First-principles data

compound  symmetry  case  theory  remark  Marcus barrier for electron capture in charge state +3 [eV]  classical hole-capture energy barrier from the crossing of the configuration-coordinate curves, initial charge +2 [eV]  ΔEb for h⁺ capture (Marcus), initial charge state +2 [eV]
β-Si3N4  P63/m  Mg on Si's site next to Si on N's site, on the N site with 3 Si neighbours at a mean 1.74 Å, net spin 0 μB at charge +3 and 1 μB at charge +2  DD-r2SCAN  it has rearranged away from the named sites; one vibration describes it poorly; such barriers missed their lab check, and real ones can be far lower  1.95  2.09  0.76
wurtzite GaN  P63mc  Ca on Ga's site next to P on N's site, net spin 0 μB at charge +3 and 1 μB at charge +2, in a metastable form at charge +2  HSE  it has rearranged away from the named sites; one charge is never the lowest (negative U); the same atoms are lower as another defect; a lower electronic state was found; the carrier changes its orbital on the way; one vibration describes it poorly; such barriers missed their lab check, and real ones can be far lower  0.05  0.74  0.16